r²SCAN+U gives As1 Ni1 O4 Sb1 (space group Pmc2_1, No. 26) a modulus of rigidity of 28 GPa and a Young modulus of 73 GPa.
r²SCAN predicts that K2 Ni1 S2 (space group Immm, No. 71) has a ρ of 2.95 g/cm^3, an E_hull (compound itself excluded from the hull) of -2 meV/atom and an E_coh of 3.48 eV/atom.
r²SCAN+rVV10 predicts that Ge2 O9 Ru2 (space group Cm, No. 8) has a volume per atom of 12.8 Å³/atom.
r²SCAN predicts that Al2 Si1 Ta1 (space group I4/mmm, No. 139) has a volume per atom of 15.1 Å³/atom.
r²SCAN+U+rVV10 predicts that Hf1 Mn1 Mo1 O7 (space group P-3, No. 147) has a formation energy per atom of -2.41 eV/atom.
r²SCAN predicts that Ba5Ta4O15 (space group P-3m1) has a modulus of rigidity of 68 GPa and a Young modulus of 172 GPa.
r²SCAN predicts that C3 Ge2 Ti4 (space group R-3m, No. 166) has a net magnetic moment μ of 0.00 μ_B/atom.
r²SCAN+rVV10 gives the Bi1 F24 P7 Pt2(21-31) surface (space group R3m, No. 160) a surface formation energy of 0.12 J m⁻².